First-principles data

With PBE0-D3(BJ)//ωB97X-D3(BJ), we obtain for the gas-phase dissociative ionization e⁻ + Ge(OH)(OtBu) → Ge(OH)⁺ + OtBu + 2 e⁻ (remark: not checked against measurements) a thermodynamic threshold energy at 0 K of 10.79 eV.
With ωB97M-V//ωB97X-D3(BJ), we obtain for the gas-phase dissociative ionization e⁻ + AgCp → Ag + Cp⁺ + 2 e⁻ (remark: not checked against measurements) a thermodynamic threshold energy at 0 K of 9.88 eV.
With CCSD(T)//ωB97X-D3(BJ), we obtain for F⁻ formation from CF3CF=CH2 by gas-phase DEA with CF3CCH2 as the neutral co-product (parent molecule: 2,3,3,3-tetrafluoropropene) (remark: not checked against measurements) a thermodynamic threshold energy at 0 K of 1.91 eV.
Calculations on the gas-phase dissociative ionization e⁻ + SiF4(NHMe2) → SiF3(NHMe2) + F⁺ + 2 e⁻ with B2GP-PLYP-D3(BJ)//ωB97X-D3(BJ) (remark: not checked against measurements) yield a thermodynamic threshold energy at 0 K of 24.14 eV.
With r2SCAN-D4//ωB97X-D3(BJ), we obtain for dissociative electron attachment to gas-phase MgI(NH2) forming NH2⁻ and MgI (remark: not checked against measurements) a thermodynamic threshold energy at 0 K of 2.75 eV.
Calculations on the gas-phase ion-pair formation e⁻ + MoCp(allyl)(CO) → Mo(allyl)(CO)⁺ + Cp⁻ + e⁻ with ωB97M-V//ωB97X-D3(BJ) (remark: not checked against measurements; a ground state's spin is unsure) yield a thermodynamic threshold energy at 0 K of 9.12 eV.
With B2GP-PLYP-D3(BJ)//ωB97X-D3(BJ), we obtain for the dissociative attachment process e + SnFI3 → I⁻ + SnFI2 in the gas phase (remark: not checked against measurements) a thermodynamic threshold energy at 0 K of -0.57 eV.
Calculations on the gas-phase ion-pair formation e⁻ + MoCpBr2 → MoCpBr⁺ + Br⁻ + e⁻ with PBE0-D3(BJ)//ωB97X-D3(BJ) (remark: not checked against measurements) yield a thermodynamic threshold energy at 0 K of 6.59 eV.
With ωB97M-V//ωB97X-D3(BJ), we obtain for the gas-phase EI fragmentation pathway PtOCl + e⁻ → PtO + Cl⁺ + 2e⁻ (remark: not checked against measurements; a ground state's spin is unsure; spin-contaminated) a thermodynamic threshold energy at 0 K of 16.32 eV.
With r2SCAN-D4//ωB97X-D3(BJ), we obtain for the gas-phase ion-pair formation e⁻ + PtF2 → PtF⁺ + F⁻ + e⁻ (remark: not checked against measurements; a ground state's spin is unsure) a thermodynamic threshold energy at 0 K of 11.60 eV.
Calculations on the gas-phase reaction e + SiBr → Si⁺ + Br + 2e with PBE0-D3(BJ)//ωB97X-D3(BJ) (remark: not checked against measurements) yield a thermodynamic threshold energy at 0 K of 12.00 eV.
With PBE0-D3(BJ)//ωB97X-D3(BJ), we obtain for the gas-phase ion-pair formation e⁻ + Ga(EtCp)Me → Ga(EtCp)⁺ + CH3⁻ + e⁻ (remark: not checked against measurements) a thermodynamic threshold energy at 0 K of 8.15 eV.
With r2SCAN-D4//ωB97X-D3(BJ), we obtain for the gas-phase dissociative electron attachment e⁻ + SiHMe(OEt)2 → SiMe(OEt)2 + H⁻ (remark: not checked against measurements) a thermodynamic threshold energy at 0 K of 3.16 eV.
Calculations on the gas-phase dissociative ionization e⁻ + Te(OH)(OMe) → Te(OH)⁺ + OCH3 + 2 e⁻ with CCSD(T)//ωB97X-D3(BJ) (remark: not checked against measurements) yield a thermodynamic threshold energy at 0 K of 11.02 eV.
With CCSD(T)//ωB97X-D3(BJ), we obtain for dissociative ionization of gas-phase SiH3I by electron impact to give SiH2I⁺ + H + 2e⁻ (remark: not checked against measurements) a thermodynamic threshold energy at 0 K of 11.42 eV.
With PBE0-D3(BJ)//ωB97X-D3(BJ), we obtain for the gas-phase dissociative ionization e⁻ + RuCl2 → RuCl⁺ + Cl + 2 e⁻ (remark: not checked against measurements) a thermodynamic threshold energy at 0 K of 12.15 eV.
With B2GP-PLYP-D3(BJ)//ωB97X-D3(BJ), we obtain for the gas-phase ion-pair formation e⁻ + BCl2(NMe2) → BCl2⁺ + NMe2⁻ + e⁻ (remark: not checked against measurements) a thermodynamic threshold energy at 0 K of 12.18 eV.
With PBE0-D3(BJ)//ωB97X-D3(BJ), we obtain for the reaction GaH2Cl(g) + e⁻ → GaHCl⁺(g) + H⁻(g) + e⁻ (remark: not checked against measurements) a thermodynamic threshold energy at 0 K of 10.16 eV.
Calculations on the gas-phase dissociative electron attachment e⁻ + BuPO3H2 → CH3CHCH2CH2P(O)(OH)2⁻ (rearranged) + H (parent molecule: butylphosphonic acid) with ωB97M-V//ωB97X-D3(BJ) (remark: not checked against measurements) yield a thermodynamic threshold energy at 0 K of 0.84 eV.
With r2SCAN-D4//ωB97X-D3(BJ), we obtain for the gas-phase ion-pair formation e⁻ + BOI → BI⁺ + O⁻ + e⁻ (remark: not checked against measurements) a thermodynamic threshold energy at 0 K of 16.05 eV.
With ωB97M-V//ωB97X-D3(BJ), we obtain for the gas-phase dissociative ionization e⁻ + W(C6H6)(CO)3 → W(C6H6)(CO)2 + CO⁺ + 2 e⁻ (remark: not checked against measurements) a thermodynamic threshold energy at 0 K of 16.69 eV.
With PBE0-D3(BJ)//ωB97X-D3(BJ), we obtain for the gas-phase ion-pair formation e⁻ + SnMeI3 → SnMeI2⁺ + I⁻ + e⁻ (remark: not checked against measurements) a thermodynamic threshold energy at 0 K of 6.83 eV.
Calculations on the gas-phase dissociative electron attachment e⁻ + ZrCl3(SMe) → ZrCl3⁻ + SMe with CCSD(T)//ωB97X-D3(BJ) (remark: not checked against measurements; a ground state's spin is unsure) yield a thermodynamic threshold energy at 0 K of 2.15 eV.
With CCSD(T)//ωB97X-D3(BJ), we obtain for the gas-phase EI fragmentation pathway SnHI + e⁻ → SnH + I⁺ + 2e⁻ (remark: not checked against measurements) a thermodynamic threshold energy at 0 K of 12.88 eV.
With B2GP-PLYP-D3(BJ)//ωB97X-D3(BJ), we obtain for the gas-phase EI fragmentation pathway SiH2FCl + e⁻ → SiH2F + Cl⁺ + 2e⁻ (remark: not checked against measurements) a thermodynamic threshold energy at 0 K of 17.71 eV.
Calculations on the gas-phase dissociative ionization e⁻ + HfCp(NH2) → Hf(NH2)⁺ + Cp + 2 e⁻ with r2SCAN-D4//ωB97X-D3(BJ) (remark: not checked against measurements) yield a thermodynamic threshold energy at 0 K of 10.53 eV.
With r2SCAN-D4//ωB97X-D3(BJ), we obtain for the gas-phase dissociative ionization e⁻ + GaF3(NCMe) → GaF2(NCMe)⁺ + F + 2 e⁻ (NCMe: acetonitrile) (remark: not checked against measurements) a thermodynamic threshold energy at 0 K of 12.36 eV.
With r2SCAN-D4//ωB97X-D3(BJ), we obtain for the reaction AsF2Br(g) + e⁻ → AsF2⁺(g) + Br⁻(g) + e⁻ (remark: not checked against measurements) a thermodynamic threshold energy at 0 K of 8.78 eV.
With B2GP-PLYP-D3(BJ)//ωB97X-D3(BJ), we obtain for the gas-phase ion-pair formation e⁻ + Si2 → Si⁺ + Si⁻ + e⁻ (parent molecule: disilicon) (remark: not checked against measurements) a thermodynamic threshold energy at 0 K of 9.95 eV.
With CCSD(T)//ωB97X-D3(BJ), we obtain for gas-phase negative ion formation via e⁻ + IrO2F2 → IrO2F⁻ + F (remark: not checked against measurements; some of this molecule's thresholds have a large triples correction) a thermodynamic threshold energy at 0 K of -0.60 eV.
With r2SCAN-D4//ωB97X-D3(BJ), we obtain for the dissociative attachment process e + NbOBr3 → O⁻ + NbBr3 in the gas phase (remark: not checked against measurements) a thermodynamic threshold energy at 0 K of 6.16 eV.
With r2SCAN-D4//ωB97X-D3(BJ), we obtain for the gas-phase ion-pair formation e⁻ + GeMe2(CF3) → GeMe(CF3)⁻ + CH3⁺ + e⁻ (remark: not checked against measurements) a thermodynamic threshold energy at 0 K of 10.67 eV.